Relaxed structures from a DFT study of interstitial F in MgZnSe2 (P-4m2)

They can include metastable forms and reference structures, such as a clean host or a free molecule. Learned potentials proposed many of the starting structures, and made any amorphous part.

A periodic cell (FMg12Se24Zn12, charge -1), relaxed in r2SCAN+rVV10 with forces of up to 0.12 eV/Å left:
49
Lattice="-4.0806 -8.1612 -5.8158 4.0806 -8.1612 5.8158 -8.1612 4.0806 5.8158" pbc="T T T"
Zn -6.189 -6.012 -2.86
Se -6.121 -8.135 -1.557
Se -2.018 -12.208 -1.545
Se -2.021 -8.137 -1.537
Se -2.087 -4.085 -1.526
Se -6.309 -4.036 -1.404
Mg -4.053 -12.225 -0.026
Mg -0.006 -8.163 0.008
Mg -4.065 -8.111 -0.047
Mg -4.156 -4.058 -0.036
Mg -0.036 -4.101 -0.022
Mg -11.91 -4.049 0.154
Mg -8.528 -4.039 0.154
F -10.22 -4.014 1.116
Se -4.032 -10.153 1.456
Se -8.088 -6.166 1.532
Se -4.048 -6.092 1.514
Se 0.057 -6.127 1.532
Se -0.051 -2.115 1.534
Se -4.084 -2.027 1.512
Se -8.098 -1.917 1.547
Se -0.109 -14.16 1.556
Se 0.015 -10.177 1.567
Zn -6.112 -10.162 2.769
Zn -10.193 -6.071 2.829
Zn -10.221 -2.048 2.807
Zn -2.048 -10.235 2.94
Zn -6.079 -6.126 2.911
Zn -1.997 -6.106 2.883
Zn -6.101 -1.988 2.922
Zn -2.059 -2.045 2.905
Zn 2.06 -10.162 2.973
Se -6.129 -12.225 4.009
Se -6.102 -8.184 4.27
Se -1.975 -8.147 4.271
Se -6.131 -4.064 4.278
Se -2.047 -4.08 4.304
Se -6.139 0.066 4.278
Se 2.225 -8.149 4.377
Mg 0.105 -8.168 5.769
Mg -8.152 -8.107 5.807
Mg -4.041 -8.147 5.758
Mg -4.102 -4.066 5.807
Mg -4.082 0.036 5.767
Se -4.145 -6.127 7.274
Se 0.008 -6.129 7.276
Se -4.112 -1.998 7.274
Zn -2.067 -6.127 8.583
Zn -6.071 -2.055 8.784

A periodic cell (FMg12Se24Zn12, charge +1), relaxed in r2SCAN+rVV10 with forces of up to 0.11 eV/Å left:
49
Lattice="-4.0806 -8.1612 -5.8158 4.0806 -8.1612 5.8158 -8.1612 4.0806 5.8158" pbc="T T T"
Zn -6.169 -6.098 -2.243
Se -1.968 -12.228 -1.701
Se -2.002 -8.184 -1.501
Se -2.027 -4.022 -1.468
Se -6.066 -8.252 -1.328
Se -6.075 -3.944 -1.325
Mg -3.967 -12.243 -0.127
Mg -0.06 -16.036 -0.004
Mg -8.147 -8.188 0.142
Mg -3.982 -8.191 0.129
Mg -8.173 -4.047 0.115
Mg 0.01 -3.974 0.114
Mg -4.012 -4.042 0.157
F 0.269 -14.26 0.625
Se -2.409 -14.256 1.244
Se 0.031 -10.438 1.439
Se 0.027 -6.153 1.446
Se -4.011 -10.313 1.516
Se 0.04 -1.811 1.494
Se -8.062 -6.097 1.558
Se -4.018 -6.126 1.57
Se -8.044 -1.98 1.578
Se -4.01 -1.928 1.562
Zn -1.97 -10.257 2.829
Zn -10.142 -6.092 2.822
Zn -6.03 -10.221 2.909
Zn -1.947 -6.133 2.9
Zn -1.964 -1.984 2.878
Zn -6.041 -6.133 2.963
Zn -6.001 -2.026 2.976
Zn -9.652 -2.008 3.317
Se -1.975 -8.231 4.182
Se 2.085 -8.219 4.154
Se -1.958 -4.037 4.186
Se -6.037 -8.193 4.285
Se -6.044 -4.084 4.318
Se -6.101 -12.194 4.389
Se -6.099 -0.018 4.42
Mg -8.136 -8.425 5.721
Mg 0.074 -8.181 5.705
Mg -3.974 -8.16 5.762
Mg -8.086 -4.21 5.842
Mg -3.951 -4.082 5.781
Se -0.735 -6.13 7.071
Se -4.04 -6.141 7.315
Se -3.995 -2.104 7.365
Zn -6.115 -6.156 8.621
Zn -6.1 -2.076 8.629
Zn -2.252 -6.111 9.029

A periodic cell (FMg12Se24Zn12, charge +1), relaxed in r2SCAN+rVV10 with forces of up to 0.19 eV/Å left:
49
Lattice="-4.0806 -8.1612 -5.8158 4.0806 -8.1612 5.8158 -8.1612 4.0806 5.8158" pbc="T T T"
Mg -4.122 -8.21 -5.65
Zn -2.042 -10.291 -2.778
Zn -5.925 -6.324 -2.687
Se -1.825 -4.149 -1.486
Se -2.118 -12.359 -1.374
Se -2.057 -8.243 -1.417
Se -6.088 -4.219 -1.44
Se -6.16 -8.329 -1.334
Mg -3.94 -4.313 -0.046
Mg -8.169 -4.152 0.027
Mg -0.038 -12.315 0.092
Mg -4.086 -8.322 0.134
Mg 0.007 -8.222 0.061
Mg 0.096 -4.21 0.226
Se -3.88 -2.272 1.455
Se -8.171 -2.044 1.494
Se -0.083 -10.273 1.601
Se -8.236 -6.16 1.562
Se -4.103 -6.239 1.594
Se 0.024 -2.108 1.641
Se 0.082 -14.332 1.659
Se -4.147 -10.352 1.668
Se -0.044 -6.259 1.667
Zn -6.007 -2.151 2.54
Zn -6.237 -10.047 2.931
Zn -6.177 -6.058 2.908
Zn -2.089 -10.331 2.999
Zn 1.931 -10.28 2.965
Zn -2.091 -6.246 2.99
Zn 2.034 -6.175 2.965
Zn -10.103 -2.145 3.017
Zn -1.971 -2.148 3.039
Se -5.324 0.602 3.13
Se -6.189 -3.935 4.223
Se 2.117 -8.242 4.31
Se -6.196 -8.063 4.339
Se -6.203 -12.06 4.395
Se -2.067 -8.283 4.372
Se -2.079 -4.211 4.379
F -6.285 -0.212 5.436
Mg 0.056 -8.438 5.72
Mg -4.392 0.04 5.733
Mg -4.13 -8.158 5.816
Mg -4.182 -3.933 5.761
Mg -0.104 -4.201 5.946
Se -4.352 -6.021 7.194
Se 0.233 -6.48 7.403
Se -4.145 -1.969 7.351
Zn -2.672 -5.669 8.785

A periodic cell (FMg12Se24Zn12, atomic moments summing to 0.7 μB), relaxed in r2SCAN+rVV10 with forces of up to 0.13 eV/Å left:
49
Lattice="-4.0806 -8.1612 -5.8158 4.0806 -8.1612 5.8158 -8.1612 4.0806 5.8158" pbc="T T T"
Zn -2.058 -10.222 -2.897
Zn -6.11 -6.228 -2.842
Zn -2.026 -6.188 -2.844
Se -2.04 -12.29 -1.533
Se -2.092 -8.209 -1.454
Se -6.049 -4.155 -1.507
Se -1.806 -4.138 -1.475
Se -6.272 -8.197 -1.383
Mg -3.947 -4.205 -0.052
Mg -0.027 -12.307 0.025
Mg -4.155 -8.231 0.043
Mg -0.029 -8.245 0.027
Mg -8.13 -4.175 -0.043
Mg 0.003 -0.028 0.034
Mg 0.065 -4.13 0.332
Se -4.036 -2.155 1.462
Se -8.252 -2.132 1.451
Se 0.008 -14.325 1.583
Se -4.069 -10.281 1.552
Se 0.031 -10.282 1.566
Se -0.073 -6.295 1.63
Se -4.102 -6.18 1.553
Se -8.16 -6.104 1.577
Se -0.09 -1.97 1.647
Zn -6.169 -2.193 2.699
Zn -2.023 -10.279 2.918
Zn -6.109 -10.233 2.936
Zn -6.137 -6.137 2.934
Zn 2.068 -10.249 2.963
Zn -2.103 -6.223 2.972
Zn -2.11 -2.028 3.01
Se -5.809 -0.008 3.711
Se -6.126 -12.297 4.292
Se -2.068 -8.263 4.342
Se -6.152 -8.19 4.307
Se 2.057 -8.207 4.323
Se -6.169 -4.067 4.279
Se -2.065 -4.137 4.303
Mg -4.12 -8.213 5.821
Mg 0.003 -8.235 5.812
Mg -0.001 -4.111 5.782
Mg -4.12 -4.05 5.779
Mg -4.377 -0.02 5.925
F -6.237 -0.057 6.392
Se -4.164 -6.112 7.246
Se 0.057 -6.168 7.312
Se -4.047 -2.107 7.382
Zn -2.11 -5.991 8.534
Zn -6.118 -2.095 8.709

A periodic cell (FMg12Se24Zn12, charge +1), relaxed in r2SCAN+rVV10 with forces of up to 0.11 eV/Å left:
49
Lattice="-4.0806 -8.1612 -5.8158 4.0806 -8.1612 5.8158 -8.1612 4.0806 5.8158" pbc="T T T"
Mg -4.07 -8.278 -5.623
Zn -6.175 -6.1 -2.969
Zn -2.11 -10.24 -2.915
Zn -2.112 -6.135 -2.884
Se -6.15 -8.184 -1.681
Se -2.082 -8.202 -1.554
Se -6.204 -4.079 -1.573
Se -2.056 -4.079 -1.543
Se -2.09 -12.095 -1.261
Mg -4.154 -8.224 -0.101
Mg -4.129 -4.079 -0.1
Mg -0.04 -7.914 -0.005
Mg -0.005 -4.392 0.016
Mg -8.222 -4.114 -0.009
Mg 0.005 -12.089 0.186
F -0.488 -6.151 0.619
Se -8.302 -6.209 1.445
Se -4.248 -6.161 1.393
Se -0.041 -14.26 1.519
Se -0.036 -2.29 1.524
Se -8.272 -2.067 1.481
Se -4.181 -2.103 1.481
Se -4.201 -10.169 1.56
Se -0.052 -9.955 1.588
Zn -6.289 -6.167 2.799
Zn -6.223 -2.078 2.821
Zn -2.121 -2.082 2.793
Zn -2.119 -10.204 2.887
Zn 1.982 -10.177 2.949
Zn -2.602 -6.182 3.088
Zn -6.069 -10.181 3.155
Zn 2.061 -6.112 3.675
Se -6.251 -0.009 4.144
Se -6.25 -4.138 4.151
Se -2.082 -4.147 4.188
Se -6.228 -12.268 4.342
Se -2.142 -8.169 4.305
Se -6.219 -8.091 4.34
Se 2 -8.285 4.563
Mg -4.166 0.058 5.575
Mg -4.215 -4.112 5.665
Mg -0.146 -8.16 5.912
Mg -4.181 -8.137 5.88
Mg -0.168 -4.075 5.894
Se -3.621 -2.008 7.032
Se -6.016 -2.058 7.145
Se -4.199 -6.031 7.321
Se -0.114 -6.104 7.368
Zn -2.178 -6.088 8.694

A periodic cell (FMg12Se24Zn12, atomic moments summing to 0.7 μB), relaxed in r2SCAN+rVV10 with forces of up to 0.23 eV/Å left:
49
Lattice="-4.0806 -8.1612 -5.8158 4.0806 -8.1612 5.8158 -8.1612 4.0806 5.8158" pbc="T T T"
Zn -2.015 -10.257 -2.864
Zn -6.101 -6.156 -2.885
Zn -2.01 -6.148 -2.858
Se -2.073 -12.265 -1.461
Se -6.047 -8.207 -1.515
Se -1.805 -8.209 -1.492
Se -6.14 -4.146 -1.456
Se -2.013 -4.114 -1.494
Mg -3.944 -8.267 -0.067
Mg -0.028 -12.284 0.047
Mg -8.196 -4.1 0.014
Mg -4.062 -4.122 0.006
Mg 0.017 -4.095 0.03
Mg -0.013 -0.036 0.03
Mg 0.028 -8.203 0.34
Se -8.236 -6.196 1.444
Se -4.002 -6.226 1.443
Se -8.233 -1.999 1.444
Se -3.992 -2.021 1.458
Se 0.029 -14.334 1.575
Se -4.099 -10.225 1.561
Se -0.052 -6.043 1.643
Se 0.02 -2.066 1.575
Se -0.076 -10.342 1.672
Zn -6.151 -6.291 2.671
Zn -6.156 -1.856 2.677
Zn -6.144 -10.198 2.928
Zn 2.05 -10.237 2.925
Zn 2.047 -6.114 2.921
Zn -2.11 -10.267 2.997
Zn -2.083 -6.081 3.001
Zn -2.019 -2.112 2.962
Se -5.732 -4.067 3.578
Se -6.144 -12.243 4.305
Se -2.061 -8.175 4.312
Se 2.054 -8.174 4.284
Se -6.175 -8.123 4.281
Se -6.117 -0.035 4.282
Se -2.146 -4.087 4.421
Mg -4.12 -8.097 5.786
Mg 0.013 -8.122 5.778
Mg -4.045 -0.079 5.764
Mg -4.384 -4.093 5.872
Mg -0.052 -4.108 5.863
F -6.272 -4.21 6.157
Se -4.059 -6.149 7.38
Se 0.013 -6.148 7.384
Se -4.084 -2.029 7.366
Zn -2.038 -6.124 8.745

A periodic cell (FMg12Se24Zn12, charge -1), relaxed in r2SCAN+rVV10 with forces of up to 0.23 eV/Å left:
49
Lattice="-4.0806 -8.1612 -5.8158 4.0806 -8.1612 5.8158 -8.1612 4.0806 5.8158" pbc="T T T"
Zn -6.076 -6.151 -3.025
Zn -1.99 -10.192 -2.811
Se -2.076 -4.153 -1.646
Se -6.057 -4.1 -1.602
Se -1.988 -12.261 -1.492
Se -6.097 -8.114 -1.503
Se -1.959 -8.114 -1.515
Mg -4.033 -4.101 -0.061
Mg -4.043 -12.289 0.018
Mg -8.12 -8.148 0.016
Mg -4.022 -8.131 -0.042
Mg -8.074 -4.079 -0.047
Se 0.017 -14.464 1.375
Se 0.027 -10.194 1.444
Se 0.012 -5.932 1.391
Se -4.029 -10.181 1.459
Se -8.154 -6.099 1.525
Se -4.054 -6.108 1.509
Se -4.002 -2.064 1.475
Se -8.103 -2.043 1.476
Se 0.02 -2.028 1.756
Zn -1.965 -6.093 2.844
Zn 1.994 -6.065 2.841
Zn -10.221 -2.093 2.784
Zn -6.048 -2.089 2.843
Zn -6.058 -10.157 2.857
Zn -1.988 -10.201 2.852
Zn -6.098 -6.115 2.892
Zn -2.042 -2.039 3.006
Se -5.988 -12.146 4.241
Se -1.996 -8.152 4.23
Se 1.975 -8.098 4.211
Se -6.086 -8.145 4.275
Se -6.084 -4.086 4.276
Se -2.027 -4.113 4.33
Se -6 -0.115 4.261
F -8.017 2.057 4.652
Mg -8.132 0.35 5.631
Mg -8.126 3.752 5.616
Mg -8.109 -8.238 5.834
Mg -4.025 -8.159 5.767
Mg 0.018 -8.131 5.812
Mg -4.064 -4.077 5.831
Mg -8.103 -3.992 5.836
Se -4.078 -6.136 7.297
Se -4.055 -2.027 7.343
Se -0.04 -6.139 7.378
Zn -6.112 -6.117 8.717
Zn -2.187 -6.147 8.882

A periodic cell (FMg12Se24Zn12, charge -1), relaxed in r2SCAN+rVV10 with forces of up to 0.25 eV/Å left:
49
Lattice="-4.0806 -8.1612 -5.8158 4.0806 -8.1612 5.8158 -8.1612 4.0806 5.8158" pbc="T T T"
Zn -6.08 -6.165 -2.77
Se -2.028 -4.128 -1.732
Se -2.01 -12.278 -1.478
Se -6.137 -8.265 -1.492
Se -2.025 -8.15 -1.469
Se -5.935 -4.138 -1.381
Mg 0.025 -12.277 0.041
Mg -4.099 -8.224 0.028
Mg 0.023 -8.162 0.037
Mg -12.177 -4.104 0.008
Mg -8.048 -4.135 0.024
Mg -4.047 -12.29 0.065
Mg -3.737 -4.068 0.221
Mg -0.345 -4.053 0.231
F -2.044 -3.895 1.174
Se -0.045 -14.327 1.528
Se 0.006 -10.217 1.524
Se -8.147 -2.102 1.541
Se -4.006 -10.256 1.585
Se -8.111 -6.164 1.572
Se -4.073 -6.229 1.593
Se 0.07 -6.189 1.613
Se -4.221 -1.952 1.635
Se 0.136 -1.942 1.62
Zn -2.037 -2.208 2.791
Zn -10.221 -2.105 2.843
Zn -6.062 -10.242 2.931
Zn -1.969 -10.309 3.006
Zn -6.084 -6.16 2.957
Zn -2.01 -6.178 2.95
Zn -10.117 -6.118 2.99
Zn -6.197 -1.97 3.051
Se -6.039 -12.273 4.326
Se -6.09 -8.21 4.341
Se -2.004 -8.219 4.342
Se 2.076 -8.236 4.338
Se -6.099 -4.106 4.336
Se -1.99 -4.137 4.356
Se -6.288 0.012 4.487
Mg -4.036 -4.09 5.834
Mg -4.118 -0.034 5.834
Mg -4.042 -8.205 5.863
Mg 0.023 -8.159 5.879
Se -4.013 -6.128 7.342
Se 0.036 -6.143 7.439
Se -4.041 -2.071 7.39
Zn -6.083 -6.141 8.672
Zn -2.024 -6.204 8.812
Zn -6.069 -2.098 8.787

A periodic cell (FMg12Se24Zn12, atomic moments summing to 0.7 μB), relaxed in r2SCAN+rVV10 with forces of up to 0.21 eV/Å left:
49
Lattice="-4.0806 -8.1612 -5.8158 4.0806 -8.1612 5.8158 -8.1612 4.0806 5.8158" pbc="T T T"
Zn -6.206 -6.032 -2.861
Se -6.124 -8.135 -1.565
Se -2.012 -12.208 -1.543
Se -2.018 -8.143 -1.536
Se -2.128 -4.088 -1.514
Se -6.37 -4.032 -1.437
Mg -8.159 -8.113 -0.052
Mg -4.067 -8.099 -0.057
Mg -4.055 -12.221 -0.038
Mg -0.002 -8.161 0.007
Mg -4.201 -4.06 -0.01
Mg -0.055 -4.103 -0.021
Mg -11.923 -4.05 0.195
Mg -8.518 -4.033 0.202
F -10.223 -4.017 1.101
Se -4.024 -10.147 1.447
Se -8.083 -6.174 1.543
Se -4.051 -6.096 1.519
Se 0.062 -6.128 1.533
Se -0.055 -2.125 1.538
Se -4.091 -2.024 1.512
Se -0.113 -14.154 1.573
Se 0.019 -10.176 1.573
Se -8.107 -1.905 1.567
Zn -6.099 -10.117 2.757
Zn -10.191 -6.076 2.832
Zn -10.228 -2.054 2.836
Zn -2.05 -10.212 2.935
Zn -6.073 -6.122 2.922
Zn -1.994 -6.097 2.884
Zn -6.098 -1.998 2.931
Zn -2.061 -2.046 2.902
Zn 2.065 -10.19 2.973
Se -6.13 -12.223 3.955
Se -6.095 -8.182 4.279
Se -1.946 -8.141 4.267
Se 2.276 -8.149 4.338
Se -6.126 -4.065 4.282
Se -2.045 -4.078 4.299
Se -6.15 0.06 4.282
Mg -4.019 -8.158 5.751
Mg 0.138 -8.178 5.77
Mg -8.152 -8.11 5.812
Mg -4.092 -4.064 5.798
Se -4.144 -6.13 7.273
Se 0.007 -6.128 7.267
Se -4.099 -1.995 7.27
Zn -2.068 -6.173 8.576
Zn -6.065 -2.034 8.766

A periodic cell (FMg24Se48Zn24, charge -1), relaxed in r2SCAN+rVV10:
97
Lattice="0 8.1612 11.6317 8.1612 -12.2419 0 8.1612 12.2419 0" pbc="T T T"
Mg 0.347 0.01 0.161
Mg 3.715 0.014 0.159
F 2.03 0.036 1.126
Se 8.077 -10.093 1.542
Se 8.158 -6.083 1.529
Se 4.14 -2.126 1.546
Se 8.167 -2.023 1.524
Se 12.228 -2.023 1.524
Se 8.173 2.046 1.52
Se 12.212 2.045 1.52
Se 4.148 2.151 1.542
Se 8.163 6.104 1.527
Se 12.23 6.106 1.527
Se 4.072 6.161 1.528
Se 8.086 10.112 1.546
Zn 2.031 1.992 2.817
Zn 10.194 10.238 2.833
Zn 6.113 -6.112 2.906
Zn 10.197 -6.121 2.923
Zn 6.139 -2.054 2.92
Zn 10.198 -2.03 2.903
Zn 6.146 2.076 2.908
Zn 10.192 2.055 2.913
Zn 14.239 2.074 2.908
Zn 6.119 6.131 2.905
Zn 10.196 6.136 2.927
Zn 6.092 10.187 2.924
Se 6.123 -4.089 4.311
Se 10.197 -4.067 4.296
Se 2.034 -0.007 4.306
Se 6.1 0.018 4.272
Se 10.195 0.014 4.292
Se 14.289 0.017 4.274
Se 2.03 4.067 4.268
Se 6.145 4.105 4.306
Se 10.192 4.094 4.316
Se 14.239 4.101 4.305
Se 6.11 8.152 4.314
Se 10.196 8.175 4.295
Mg 8.163 -4.081 5.828
Mg 4.069 -0.023 5.821
Mg 8.135 0.036 5.79
Mg 12.254 0.033 5.792
Mg 4.072 4.06 5.778
Mg 16.311 4.056 5.776
Mg 4.068 8.16 5.83
Mg 8.165 8.168 5.821
Mg 12.229 8.168 5.819
Mg 8.16 12.217 5.82
Mg 8.158 4.129 5.854
Mg 12.225 4.127 5.855
Se 8.121 -6.153 7.296
Se 8.121 -2.002 7.294
Se 4.074 2.033 7.33
Se 8.165 2.061 7.34
Se 12.229 2.058 7.34
Se 4.107 6.089 7.3
Se 4.109 10.238 7.297
Se 8.158 14.273 7.33
Se 8.143 6.16 7.39
Se 12.246 6.16 7.39
Se 8.139 10.187 7.375
Se 12.256 10.186 7.374
Zn 10.194 -2.001 8.62
Zn 2.033 6.088 8.618
Zn 6.114 2.048 8.709
Zn 10.196 2.046 8.738
Zn 10.198 10.19 8.73
Zn 6.119 14.289 8.708
Zn 10.198 14.284 8.719
Zn 6.144 -2.091 8.771
Zn 6.083 6.191 8.775
Zn 10.194 6.163 8.75
Zn 14.308 6.19 8.774
Zn 6.089 10.152 8.773
Se 2.03 8.164 9.827
Se 6.111 0.009 10.089
Se 10.193 -0.009 10.093
Se 2.034 4.094 10.086
Se 6.12 4.089 10.088
Se 10.197 4.099 10.107
Se 14.274 4.089 10.086
Se 10.196 12.242 10.102
Se 6.117 12.252 10.089
Se 5.956 8.171 10.211
Se 10.194 8.181 10.157
Se 14.436 8.173 10.213
Mg 8.141 0.043 11.621
Mg 4.082 4.061 11.618
Mg 8.148 4.106 11.628
Mg 12.245 4.107 11.627
Mg 8.081 8.171 11.613
Mg 12.307 8.171 11.613
Mg 8.15 12.239 11.624
Mg 12.24 12.239 11.626
Mg 4.083 12.287 11.619
Mg 8.147 16.3 11.616

A periodic cell (FMg24Se48Zn24, charge +1), relaxed in r2SCAN+rVV10:
97
Lattice="0 8.1612 11.6317 8.1612 -12.2419 0 8.1612 12.2419 0" pbc="T T T"
Mg 8.184 -8.112 0.002
Mg 4.1 -4.074 0.009
Mg 12.156 4.091 0.034
Se 7.918 2.212 1.34
Se 12.467 -2.169 1.4
Se 8.233 -10.173 1.511
Se 8.19 -6.059 1.51
Se 4.168 -2.017 1.523
Se 8.22 -1.946 1.498
Se 12.48 1.803 1.512
Se 4.06 2.052 1.505
Se 4.103 6.103 1.497
Se 12.225 6.12 1.548
Se 8.149 6.211 1.484
Se 8.242 10.249 1.502
Zn 10.37 -2.189 2.548
Zn 6.15 -6.101 2.878
Zn 10.238 -6.047 2.889
Zn 6.181 -1.999 2.934
Zn 2.072 2.105 2.92
Zn 6.021 2.093 2.931
Zn 9.6 2.57 2.924
Zn 6.129 6.149 2.882
Zn 10.162 6.323 2.874
Zn 6.259 10.209 2.934
Zn 10.278 10.305 2.881
Zn 14.506 1.952 3.028
Se 11.042 0.696 3.084
Se 10.259 -3.95 4.242
Se 14.286 4.076 4.25
Se 6.16 -4.06 4.268
Se 2.13 0.068 4.296
Se 6.315 0.052 4.296
Se 6.112 4.122 4.292
Se 2.059 4.153 4.271
Se 6.165 8.161 4.282
Se 10.232 8.293 4.293
Se 10.103 4.346 4.361
Se 6.145 12.186 4.379
F 10.088 -0.186 5.407
Mg 11.988 0.045 5.654
Mg 8.169 -8.133 5.783
Mg 8.205 -4.021 5.781
Mg 4.206 0.034 5.791
Mg 4.074 4.107 5.825
Mg 12.242 4.1 5.773
Mg 4.126 8.201 5.805
Mg 8.191 8.192 5.817
Mg 12.282 8.207 5.803
Mg 8.24 12.245 5.819
Mg 8.069 4.142 5.911
Mg 8.299 -0.019 5.955
Se 12.196 2.05 7.247
Se 8.228 -6.088 7.279
Se 4.112 2.056 7.341
Se 12.266 6.148 7.297
Se 4.114 6.158 7.329
Se 8.191 10.22 7.34
Se 12.271 10.244 7.332
Se 4.089 10.267 7.266
Se 8.206 14.305 7.297
Se 8.15 -2.066 7.403
Se 8.147 2.072 7.381
Se 8.169 6.184 7.381
Zn 14.339 6.136 8.635
Zn 6.11 14.296 8.579
Zn 10.249 -2.03 8.692
Zn 10.22 2.07 8.711
Zn 2.077 6.14 8.712
Zn 10.242 6.141 8.696
Zn 6.104 10.238 8.654
Zn 10.223 10.225 8.692
Zn 10.227 14.315 8.705
Zn 6.109 -2.021 8.751
Zn 6.11 2.043 8.772
Zn 6.124 6.164 8.751
Se 14.344 4.079 9.985
Se 6.055 12.296 9.997
Se 10.197 0.021 10.076
Se 2.075 4.103 10.094
Se 6.136 4.105 10.117
Se 10.229 4.111 10.088
Se 14.376 8.145 10.052
Se 2.102 8.181 10.088
Se 6.149 8.226 10.088
Se 10.247 8.188 10.084
Se 10.188 12.26 10.09
Se 6.076 -0.015 10.189
Mg 12.33 3.967 11.503
Mg 12.334 7.987 11.479
Mg 8.078 12.429 11.487
Mg 8.188 4.138 11.61
Mg 0.07 8.197 11.604
Mg 4.128 8.171 11.621
Mg 8.202 8.236 11.581
Mg 4.074 12.235 11.594
Mg 8.168 16.396 11.577

A periodic cell (FMg24Se48Zn24, charge -1), relaxed in r2SCAN+rVV10 with forces of up to 0.14 eV/Å left:
97
Lattice="0 8.1612 11.6317 8.1612 -12.2419 0 8.1612 12.2419 0" pbc="T T T"
Mg 8.134 -8.177 0.004
Mg 8.146 -4.089 0.003
Mg 8.145 -0.009 0.011
Mg 12.212 0.029 0.007
Mg 4.08 4.055 0.029
Mg 8.148 4.072 0.02
Mg 8.148 8.166 0.001
Mg 12.191 4.028 0.063
Se 8.115 -10.208 1.538
Se 8.146 -6.137 1.524
Se 8.152 -2.055 1.537
Se 4.036 -2.029 1.511
Se 12.264 -2.038 1.509
Se 4.049 2.015 1.529
Se 8.114 2.03 1.519
Se 4.057 6.129 1.509
Se 8.149 6.132 1.532
Se 12.245 6.132 1.502
Se 8.146 10.213 1.521
Se 12.152 2.015 1.588
Zn 6.107 -6.133 2.917
Zn 10.187 -6.142 2.911
Zn 6.086 -2.068 2.892
Zn 10.219 -2.096 2.889
Zn 2.006 2.035 2.897
Zn 14.216 2.034 2.9
Zn 6.089 6.145 2.908
Zn 10.215 6.172 2.896
Zn 6.114 10.212 2.925
Zn 10.181 10.228 2.916
Zn 6.095 2.031 2.957
Zn 10.043 2.026 3.091
Se 6.105 -4.096 4.294
Se 10.186 -4.117 4.297
Se 6.028 -0.063 4.272
Se 10.282 -0.126 4.294
Se 2.012 0.015 4.303
Se 14.284 0.005 4.306
Se 2.013 4.064 4.296
Se 6.025 4.129 4.269
Se 14.277 4.071 4.299
Se 10.286 4.19 4.284
Se 6.11 8.174 4.302
Se 10.181 8.198 4.295
F 8.258 2.037 4.687
Mg 8.155 0.341 5.668
Mg 8.157 3.724 5.663
Mg 8.144 -3.991 5.832
Mg 4.053 -0.013 5.829
Mg 12.253 -0.028 5.847
Mg 4.05 4.082 5.831
Mg 12.251 4.096 5.847
Mg 16.305 4.096 5.829
Mg 8.147 8.077 5.84
Mg 4.064 8.161 5.821
Mg 12.225 8.166 5.814
Mg 8.148 12.22 5.833
Se 8.14 5.955 7.238
Se 8.137 -6.077 7.327
Se 8.135 -1.882 7.251
Se 8.146 10.16 7.341
Se 8.147 14.277 7.344
Se 4.082 2.033 7.363
Se 12.208 2.032 7.364
Se 4.066 6.123 7.351
Se 12.228 6.141 7.362
Se 4.066 10.181 7.376
Se 12.222 10.195 7.356
Se 8.123 2.03 7.616
Zn 6.151 -2.01 8.683
Zn 10.121 -2.013 8.681
Zn 2.015 6.146 8.71
Zn 6.161 6.089 8.675
Zn 10.126 6.097 8.672
Zn 14.268 6.159 8.733
Zn 6.114 10.177 8.742
Zn 10.184 10.182 8.736
Zn 6.104 14.275 8.727
Zn 10.194 14.273 8.724
Zn 6.061 2.026 8.846
Zn 10.204 2.031 8.821
Se 2.012 4.092 10.087
Se 6.083 4.112 10.147
Se 10.206 4.111 10.139
Se 14.283 4.093 10.09
Se 6.116 8.121 10.096
Se 10.174 8.128 10.093
Se 2 8.185 10.087
Se 14.262 8.198 10.102
Se 6.111 12.233 10.114
Se 10.184 12.234 10.111
Se 6.061 -0.044 10.17
Se 10.202 -0.036 10.156
Mg 4.038 4.096 11.629
Mg 12.252 4.093 11.627
Mg 4.054 8.166 11.602
Mg 16.295 8.175 11.628

A periodic cell (FMg12Se24Zn12, charge +1), relaxed in r2SCAN+rVV10 with forces of up to 0.16 eV/Å left:
49
Lattice="-4.0806 -8.1612 -5.8158 4.0806 -8.1612 5.8158 -8.1612 4.0806 5.8158" pbc="T T T"
Zn -6.109 -6.183 -2.976
Zn -2.064 -6.159 -2.904
Se -6.161 -8.22 -1.611
Se -2.041 -8.201 -1.55
Se -6.108 -4.187 -1.569
Se -1.907 -12.132 -1.484
Se -2.013 -4.111 -1.548
Mg -4.126 -8.294 -0.129
Mg -8.164 -4.13 -0.057
Mg -4.057 -4.12 -0.065
Mg -3.911 -12.266 0.068
Mg -0.032 -4.405 0.075
Se -8.212 -6.192 1.439
Se -4.274 -6.247 1.368
Se 0.059 -2.09 1.354
Se 0.012 -14.278 1.477
Se -4.101 -10.218 1.514
Se 0.015 -10.024 1.52
Se -4.076 -2.097 1.462
Se -8.18 -2.163 1.557
Se -0.643 -5.381 2.637
Zn -1.965 -1.926 2.669
Zn -2.521 -6.822 2.795
Zn -6.24 -6.25 2.842
Zn -10.228 -6.086 2.815
Zn -2.042 -10.361 2.859
Zn -6.169 -10.261 2.857
Zn -6.106 -2.062 2.884
Se -5.994 -4.191 4.133
Se -6.109 -12.289 4.211
Se -1.776 -3.951 4.181
Se -6.147 -8.236 4.255
Se 2.034 -8.178 4.262
Se -6.186 -0.054 4.258
Se -2.146 -8.456 4.414
Mg -8.044 -4.017 5.603
Mg -4.073 -4.217 5.75
Mg -4.13 -0.058 5.724
Mg -8.118 -12.233 5.752
Mg -0.001 -8.2 5.787
Mg -4.2 -8.305 5.885
Mg -8.078 -8.064 5.901
F -7.863 -2.209 6.122
Se -4.076 -6.198 7.294
Se -0.013 -6.178 7.303
Se -4.138 -2.123 7.25
Zn -6.092 -6.153 8.7
Zn -2.051 -6.198 8.706
Zn -5.914 -1.979 8.973
